Computed values

orthorhombic HfSnO4 (hafnium tin oxide) (space group Cmmm, orthorhombic), applied [010]–[001] shear of +1.5% / DFT (PBEsol) / average distance from each atom to its closest neighbor 2.070 Å / minimum first-shell coordination distance d_min of O 2.068 Å / d_max from O to its first coordination shell 2.089 Å
monoclinic manganese thiophosphate (space group C2/m, monoclinic), [100] axis strained by -4.5%, remaining dimensions unchanged / rev-vdW-DF2 / average distance from each atom to its closest neighbor 2.129 Å / minimum first-shell coordination distance d_min of P 2.021 Å / d_max from P to its first coordination shell 2.218 Å